Ta at the Hf position (TaHf) in ordered Hf0.5Zr0.5O2 (Pc) (polar orthorhombic phase, Hf and Zr in alternate (001) planes, charge 0, spin 1/2, about C1 symmetry, nucleus: Zr with 7 O at 2.04 to 2.26 Å, 3.46 Å from the atom with the most spin) was studied in PBEsol on HSE06 geometries (remark: not checked against measurements), where its e²qQ/h (⁹¹Zr) equals 18.6 MHz.
Within hybrid DFT (HSE06), the N–Ta complex (NO–TaZr) in m-ZrO2 (charge +1, spin 1/2, on the O site with 3 Zr at a mean 2.09 Å, about C1 symmetry, nucleus: Zr with 6 O at 2.06 to 2.25 Å and 1 N at 2.18 Å, 2.18 Å from the atom with the most spin) (remark: not checked against measurements; this charge is never the stable one) is found to have an e²qQ/h (⁹¹Zr) of -24.9 MHz and a η of 0.21.